Computed values

Formula & Space group & System & Method & Result \\
\hline
Fr3At2IBr3Cl3 & Cm & - & M11 & theoretical minimum vertical band gap 7.679 eV \\
In2Ga4AlN7 & Imm2 & - & r2SCAN meta-GGA & softest optical mode frequency at q = 0 (negative if unstable) 77.39 cm⁻¹ \\
InN & F-43m & +2.4% uniaxial strain along [111], other dimensions held & PET-MAD-S 1.6+D3(BJ) (machine-learned potential) & elastic strain energy 6.798 meV atom⁻¹; tension-positive uniaxial stress 5.858 GPa \\
Ag3VTe4 & P-43m & - & r2SCAN meta-GGA & maximum zone-centre phonon frequency ω_max of the modelled cell 261.0 cm⁻¹; Poisson's ratio (Voigt–Reuss–Hill average) 0.317; longitudinal wave velocity of the polycrystalline aggregate 2.371 km s⁻¹; transverse wave speed c_T in a polycrystalline solid 1.227 km s⁻¹; θ_D from elastic constants 127.8 K \\